Nb13ZrSc (I4mm); r²SCAN; formation energy per atom 0.0 eV/atom
CoRe3O (P-3m1); r²SCAN; formation energy per atom -0.4 eV/atom
Tl3TaO4 (I-43m); r²SCAN; formation energy per atom -1.7 eV/atom
Ni2In-type PtCs2; optB86b-vdW; formation energy per atom 0.1 eV/atom
GaGeP (P3m1); r²SCAN; formation energy per atom -0.3 eV/atom
Ba2KP (R-3m); r²SCAN; formation energy per atom -0.8 eV/atom
Ni2Be3Si (R3m); r²SCAN; formation energy per atom -0.3 eV/atom
InSn4Sb7 (P3m1); r2SCAN+rVV10; formation energy per atom 0.1 eV/atom
Ti3La2O9 (C2/m); r2SCANh; formation energy per atom -3.6 eV/atom
Ga3Ir3NbTa2Li3 (P3m1); r²SCAN; formation energy per atom -0.7 eV/atom
YGdO3 (R-3); r²SCAN; formation energy per atom -3.7 eV/atom
Li2ScAg11B4 (P-3m1); GGA-PBEsol; formation energy per atom -0.2 eV/atom
Co3Ge2Si (P-6); r²SCAN; formation energy per atom -0.2 eV/atom
AlBAs2 (I-42d); HSE; formation energy per atom -0.2 eV/atom
ZrYONS (P-3m1); r²SCAN; formation energy per atom -2.7 eV/atom
Nb2Ta2SnTi3Al4O24 (Pm); r²SCAN; formation energy per atom -3.1 eV/atom